Calculated properties

## V2I3Br (C2/m)
r2SCAN+U+rVV10 results
heat of formation: -0.9 eV per atom

## La2Pd4SnSb3 (P-4m2)
r2SCAN meta-GGA results
ρλ product along the least favorable axis: 33.7 ×10⁻¹⁶ Ω m²